gas-phase ion-pair formation e⁻ + AsMe2Ph → AsMePh⁺ + CH3⁻ + e⁻ by PBE0-D3(BJ)//ωB97X-D3(BJ) (remark: not checked against measurements) → minimum energy thermochemically required for the reaction at 0 K 9.85 eV
the gas-phase dissociative electron attachment e⁻ + P(iPr)Cl2 → P(iPr)Cl + Cl⁻ by ωB97M-V//ωB97X-D3(BJ) (remark: not checked against measurements) → minimum energy thermochemically required for the reaction at 0 K -0.04 eV
gas-phase dissociative ionization e⁻ + MoOCl(OtBu) → MoO(OtBu)⁺ + Cl + 2 e⁻ by ωB97M-V//ωB97X-D3(BJ) (remark: not checked against measurements) → minimum energy thermochemically required for the reaction at 0 K 11.77 eV
dissociative electron ionisation of isolated RuO2(OH) (products: RuO2, OH⁺, 2 e⁻) by ωB97M-V//ωB97X-D3(BJ) (remark: not checked against measurements) → minimum energy thermochemically required for the reaction at 0 K 15.99 eV
gas-phase ion-pair formation e⁻ + ZnMe(SMe) → Zn(SMe)⁺ + CH3⁻ + e⁻ by B2GP-PLYP-D3(BJ)//ωB97X-D3(BJ) (remark: not checked against measurements) → minimum energy thermochemically required for the reaction at 0 K 10.82 eV
gas-phase ion-pair formation e⁻ + SnMe(vinyl) → Sn(vinyl)⁺ + CH3⁻ + e⁻ by B2GP-PLYP-D3(BJ)//ωB97X-D3(BJ) (remark: not checked against measurements) → minimum energy thermochemically required for the reaction at 0 K 9.06 eV
gas-phase dissociative ionization e⁻ + NHiPr → (CH3)2CNH + H⁺ + 2 e⁻, parent molecule: isopropylaminyl radical by B2GP-PLYP-D3(BJ)//ωB97X-D3(BJ) (remark: not checked against measurements) → minimum energy thermochemically required for the reaction at 0 K 14.51 eV
the gas-phase dissociative electron attachment e⁻ + SbH2I → SbHI + H⁻ by r2SCAN-D4//ωB97X-D3(BJ) (remark: not checked against measurements) → minimum energy thermochemically required for the reaction at 0 K 1.90 eV